Simulation summary

O interstitial near the amorphous Al2O3/amorphous SiO2 interface, distance to interface 1 = 2.0 Å, in a-Al2O3, local coordination 1 Al + 1 O at q = +1, 3 Al at q = -2; r²SCAN (remark: one site in one model; a metastable level in HSE06; the glass itself may hold the carrier; includes a wider rearrangement of the stack; not converged with the cell's size; its depth differs with its charge; the same calculation in HSE06 missed its lab check); transition level above valence band of amorphous Al2O3 (0/-1): 0.50 eV; transition level above valence band of amorphous Al2O3 (-1/-2): 0.78 eV
O vacancy in the interfacial region between an amorphous Al2O3 film and the ZnO(11-20) substrate, d = 2.4 Å from interface 2 into ZnO, NN: 4 Zn; HSE (remark: one site in one model; a metastable level; not converged with the cell's size; this method missed its lab check); transition level above valence band of amorphous Al2O3 (+1/0): 2.37 eV; transition level below conduction band of amorphous Al2O3 (+1/0): 3.06 eV
O vacancy near the interface between amorphous Al2O3 and bixbyite In2O3(001), Al2O3 on top, bixbyite In2O3, 2.5 Å from interface 2, In CN = 4; HSE (remark: one site in one model; one charge is only metastable; this method missed its lab check); transition level above valence band of amorphous Al2O3 (+1/0): 2.36 eV; transition level below conduction band of amorphous Al2O3 (+1/0): 3.08 eV
near-interface oxygen vacancy in a-HfO2/a-Al2O3, 3-coordinated site (all Hf) in amorphous HfO2, 4.1 Å away from interface 1; HSE (remark: one site in one model; the glass itself may hold the carrier; this method missed its lab check); transition level above valence band of amorphous Al2O3 (-1/-2): 5.26 eV; transition level below conduction band of amorphous Al2O3 (-1/-2): 0.18 eV
vacant Si site near the interface of Al2O3 on 4H-SiC(0001), Si-terminated (0001) 4H-SiC/Al2O3 interface 1, site 5.9 Å from it on the 4H-SiC side, bonded to 4 C; HSE (remark: one site in one model; this method missed its lab check); transition level above valence band of amorphous Al2O3 (-2/-3): 4.20 eV; transition level below conduction band of amorphous Al2O3 (-2/-3): 1.24 eV
O_i near the amorphous-Al2O3/β-Ga2O3(-201) heterointerface, 0.7 Å into the β-Ga2O3 from interface 1, bonded to 1 Al + 1 Ga + 1 O at charge +1, bonded to 3 Al at charge -2; HSE (remark: one site in one model; a metastable level; the defect moves or rebonds away from this site; its depth differs with its charge; this method missed its lab check); transition level above valence band of amorphous Al2O3 (-1/-2): 2.17 eV; transition level below conduction band of amorphous Al2O3 (-1/-2): 3.27 eV
an O vacancy near the interface of amorphous Al2O3 on monolayer WSe2, 4.1 Å into the amorphous Al2O3 from interface 1, at a site bonded to 4 Al; HSE06+D3(BJ) (remark: one site in one model; one charge is only metastable; the glass itself may hold the carrier; includes a wider rearrangement of the stack; not converged with the cell's size; an unsure charge correction; a lower structure may be missing; this method missed its lab check); transition level above valence band of amorphous Al2O3 (+2/0): 4.50 eV; transition level below conduction band of amorphous Al2O3 (+2/0): 0.94 eV